Calculated properties

PbGeP2 [I-42d] by r2SCAN -> lowest ω_opt(Γ) (< 0 if imaginary) 47.77 cm-1
AsSCl [P3m1], on the lattice of SbSCl by r2SCAN+D3(BJ) -> lowest ω_opt(Γ) (< 0 if imaginary) -79.49 cm-1
Ti6InPb intermetallic [Pm-3] by N12 -> lowest ω_opt(Γ) (< 0 if imaginary) 71.79 cm-1
Zr8AgAuIn2 intermetallic [C2/m], +2% (001) biaxial strain by PET-MAD-S 1.6 (machine-learned potential) (remark: doubtful: it relaxed to a cell whose proportions differ from the given one's by over 8%) -> lowest ω_opt(Γ) (< 0 if imaginary) 49.03 cm-1
Ca2AlTaO6 (calcium aluminum tantalum oxide) [Fm-3m], lattice parameters set to Sr2AlTaO6 values by HSE06 -> lowest ω_opt(Γ) (< 0 if imaginary) -172.5 cm-1
BaCF [C2/m], -1.2% biaxial strain in the (001) plane by r2SCAN -> lowest ω_opt(Γ) (< 0 if imaginary) 56.66 cm-1, mean electronic dielectric constant ε∞ 2.810, isotropically averaged refractive index n(λ → ∞) 1.676
TiWC (titanium tungsten carbide) [Cm] by PBEsol -> lowest ω_opt(Γ) (< 0 if imaginary) 132.9 cm-1, electron-phonon coupling parameter 0.292, electron mean free path λ (300 K) 4.704 nm
MgSc3O [Pm-3m], +1.5% shear strain between [110] and [001] by HSE12 -> lowest ω_opt(Γ) (< 0 if imaginary) 217.5 cm-1